## Tl5Te3 (thallium telluride) [I4/mcm, #140]
LDA results
density of electronic states g(E) within roughly 0.4 eV on either side of the Fermi level: 0.438 states/eV per atom

## Pb2GeBr6 [P-31m], neutral Pb-on-Br antisite, 27-atom cell
MS-PBEl results
theoretical widest gap in the density of states around E_F: 0.922 eV
theoretical highest occupied to lowest unoccupied eigenvalue gap: 0.000 eV